First-principles data

atomic I adsorbed on Si-terminated TaSi2(10-12) precovered with 9.2 Cl per nm², 1.53 nm² cell by RPBE//rev-vdW-DF2 (remark: the same calculation in rev-vdW-DF2 missed its lab check on clean surfaces; the surface itself rearranges; the layer has a lower arrangement that the search missed; may include a further rebuilding of the surface; the layer is metastable) → chemisorption or physisorption energy (negative if bound) -0.36 eV, weakening of adsorption relative to the clean surface (positive if weaker) 1.68 eV
SiH3N(CH3)2 adsorbed on Si-terminated MnP-type RhSi(011) (axes b < a < c) precovered with 3.8 CH2CHCH2 per nm², 1.58 nm² surface supercell by r2SCAN+rVV10//rev-vdW-DF2 (remark: the same calculation in rev-vdW-DF2 missed its lab check on clean surfaces; the layer rearranges into a higher form than its reference, and a lower one may exist; an adsorbed state may be short-lived; it may split as it lands; the layer has a lower arrangement that the search missed) → chemisorption or physisorption energy (negative if bound) -0.85 eV, weakening of adsorption relative to the clean surface (positive if weaker) 1.14 eV
(CH₃)₂NNH₂ on the (0001) surface of ruthenium precovered with 2.9 CH₂CHCH₂ species per nm², 1.02 nm² surface supercell by r2SCAN+rVV10//rev-vdW-DF2 (remark: the same calculation in rev-vdW-DF2 missed its lab check on clean surfaces) → chemisorption or physisorption energy (negative if bound) -1.32 eV, weakening of adsorption relative to the clean surface (positive if weaker) 0.75 eV
octafluorocyclobutane adsorbed on bare GaN(10-10), adsorbed as the whole molecule, 1.01 per square nanometre by r2SCAN+rVV10 (remark: not checked against measurements) → E_slab+ads − E_slab − E_ads,free -0.55 eV